First-principles data

r²SCAN gives the Al-rich (1 0 0) antiphase boundary with displacement vector 1/2[1 -1 1] in CsCl-type RhAl (remark: not checked against measurements) an E_APB with the Al chemical potential fixed at its elemental value of 0.312 J m-2.

GGA-PBEsol predicts that the (3 1 0) APB (R = 1/2[1 -1 1]) in CsCl-type IrAl (remark: not checked against measurements) has an APB formation energy per unit area of 2.004 J m-2.

r²SCAN gives the antiphase boundary on (1 2 1) with displacement vector 1/2[1 -1 1] in CsCl-type NiAl (remark: not checked against measurements) an APB formation energy per unit area of 0.833 J m-2.